Calculated properties

C6H6N2O8U (space group Pc) by r2SCAN+rVV10 shifted to the HSE06 gap → direct optical absorption onset E_onset at 1 μm⁻¹ 4.06 eV, calculated absorption onset energy minus bandgap 0.03 eV, direct optical absorption onset E_onset at 10 μm⁻¹ 4.65 eV, α at 589 nm (direct transitions only) 0.00 per μm, ideal solar conversion efficiency of a 0.5 micron thick PV cell without phonon-assisted absorption 0.0 %